Calculated properties

When lead at the gallium position (Pb_Ga) in ZnInGaO4 (space group R3m, #160) is calculated with DD-RSH-CAM (remark: spin-orbit coupling matters here, and is left out; a lower state may be missing; a charge may not be stable; the host's gap may be too wide; this method missed its lab check), the (+/0) charge transition level above the VBM is 3.75 eV, the donor ionization energy (+/0) is 0.72 eV, the acceptor ionization energy (0/-) is 3.89 eV and the (0/-) charge transition level below the CBM is 0.58 eV.
We ran HISS on the silicon self-interstitial (Si_i) in β-Si3N4 (net magnetization 0 μB (q = 0), 1 μB (q = -1)) (remark: the spin is unsure; this method missed its lab check) and found that its acceptor ionization energy (0/-) is 4.60 eV and its (0/-) charge transition level below the CBM is 2.03 eV.
When the vacancy–vacancy complex (V_C–V_C) in 4H-SiC (minimum-energy configuration at every charge state) is calculated with HSE06 (remark: not checked against measurements), the (2+/+) charge transition level above the VBM is 1.35 eV, the pressure coefficient of ε(+2/+1) − EV is -5 meV/GPa and the pressure derivative of the (+2/+1) level depth below the conduction-band minimum is 8 meV/GPa.
We ran DD-r²SCAN on the fluorine–tungsten complex (F_O–W_Hf) in HfZrO4 (space group Pc, #7) (ordered alloy, lowest-energy configuration for each charge state) (remark: not checked against measurements) and found that its acceptor ionization energy (0/-) is 5.23 eV, its pressure coefficient of ε(0/-1) − EV is 10 meV/GPa and its pressure derivative of the (0/-1) level depth below the conduction-band minimum is 3 meV/GPa.
We ran r2SCAN on interstitially incorporated La in amorphous LaAlO3 (averaged over cells with only the lowest-energy site of each counted) (remark: not checked against measurements; a learned potential made the glass; charge or spin leaves the guest in some cells) and found that its (3+/2+) charge transition level above the VBM is 3.24 eV.
We ran dielectric-dependent range-separated hybrid r²SCAN on a missing S atom in an unsupported single layer of 2H-WS2 under an in-plane biaxial tensile strain of 2% (remark: such values missed their lab check) and found that its acceptor ionization energy (0/-) is 2.02 eV, its (0/-) charge transition level below the CBM is 0.40 eV and its charge-state transition energy E(0/-1) on the absolute vacuum scale is -4.30 eV.
When free-standing InSe monolayer with Na at the In site is calculated with HSE06 (remark: the defect holds the carrier little better than the perfect sheet does; the same atoms are lower as another defect; one charge is never the lowest in HSE06 (negative U); such values missed their lab check), the (+/0) charge transition level above the VBM is -0.19 eV, the donor ionization energy (+/0) is 2.46 eV and the charge-state transition energy E(+1/0) on the absolute vacuum scale is -6.62 eV.
When interstitial Ni in alpha-Al2O3 (space group R-3c) (in its lowest form at each charge) is calculated with HSE06 (remark: not checked against measurements), the (+/0) charge transition level above the VBM is 6.22 eV, the pressure coefficient of ε(+1/0) − EV is 9 meV/GPa and the pressure derivative of the (+1/0) level depth below the conduction-band minimum is 42 meV/GPa.
When the fluorine–vacancy complex (F_O–V_O) in rutile GeO2 (minimum-energy configuration at every charge state) is calculated with DD-r²SCAN (remark: the pair may not be bound; its two charges lie on unlike sites or axes; not checked against measurements), the (3+/+) charge transition level above the VBM is 2.81 eV, the pressure coefficient of ε(+3/+1) − EV is -7 meV/GPa and the pressure derivative of the (+3/+1) level depth below the conduction-band minimum is 59 meV/GPa.
We ran DD-RSH-CAM on interstitial Ta in zinc-blende AlAs (space group F-43m) (remark: a lower state may be missing; spin-orbit coupling matters here, and is left out; less sure for a partly filled d or f shell; this method missed its lab check) and found that its (2+/+) charge transition level above the VBM is 1.20 eV, its (2+/+) charge transition level below the CBM is 1.03 eV, its (+/0) charge transition level above the VBM is 1.68 eV and its donor ionization energy (+/0) is 0.56 eV.
When a chromium interstitial (Cr_i) in Si-I (net magnetization 5 μB (q = +1), 4 μB (q = 0)) is calculated with r2SCAN (remark: this method missed its lab check), the (+/0) charge transition level above the VBM is 0.73 eV and the donor ionization energy (+/0) is 0.04 eV. Experimentally, Si (Fd-3m) has a defect level above the valence band of 0.95 eV (for Cr, donor (0/+), interstitial) and a defect level below the conduction band of 0.22 eV (for Cr, donor, 0/+, interstitial).
We ran HSE06 on a nitrogen interstitial (N_i) in ferroelectric orthorhombic ZrO2 (remark: a lower state may be missing; the host's gap may be too narrow; this method missed its lab check) and found that its (-/3-) charge transition level above the VBM is 3.53 eV and its (-/3-) charge transition level below the CBM is 1.99 eV.
We ran HSE06 on Sn on Y's site in rhombohedral YOF (space group R-3m) (remark: the host's gap may be too narrow; this method missed its lab check) and found that its (+/-) charge transition level above the VBM is 3.67 eV and its (+/-) charge transition level below the CBM is 2.96 eV.
We ran HSE06 on nickel interstitial embedded in the layer of an unsupported 1T-PtSe2 monolayer (remark: such values missed their lab check) and found that its acceptor ionization energy (0/-) is 1.44 eV, its (0/-) charge transition level below the CBM is 0.54 eV and its charge-state transition energy E(0/-1) on the absolute vacuum scale is -4.69 eV.
We ran DD-RSH-CAM on molybdenum at the cadmium position (Mo_Cd) in greenockite (CdS) (remark: less sure for a partly filled d or f shell) and found that its (2+/+) charge transition level above the VBM is 1.53 eV, its (2+/+) charge transition level below the CBM is 1.28 eV, its (+/0) charge transition level above the VBM is 2.19 eV and its donor ionization energy (+/0) is 0.62 eV.
When interstitial Hf in monoclinic HfO2 (space group P21/c) (net spin 0 μB at charge +4 and 1 μB at charge +3) is calculated with DD-r²SCAN (remark: an unsure charge correction), the (4+/3+) charge transition level above the VBM is 3.69 eV and the (4+/3+) charge transition level below the CBM is 2.89 eV.